Computed values

crystal & system & method & remark & principal ¹¹B hyperfine value (smallest in size) [MHz] & principal ¹¹B hyperfine value (middle in size) [MHz] & principal ¹¹B hyperfine value (largest in size) [MHz] & core-polarization part of the isotropic ¹¹B hyperfine coupling [MHz] \\
\hline
3C-SiC & B$_\text{Si}$–B$_\text{Si}$ center, 3C polytype, charge -1, spin 1/2, about Cs symmetry, nucleus: B with 3 C at 1.65 to 1.66 Å, part of the defect, 2.48 Å from the atom with the most spin & HSE & in a test radical the isotropic part was over 25% off the all-electron value & 3.74 & -7.15 & -7.19 & -2.58 \\
c-BN & Ti$_\text{B}$ center, charge 0, spin 1/2, about D2d symmetry, nucleus: B with 4 N at 1.53 to 1.58 Å, 2.61 Å from the atom with the most spin, mean of 4 alike & HSE & in a test radical the isotropic part was over 25% off the all-electron value & -1.59 & 1.96 & -2.09 & -0.10 \\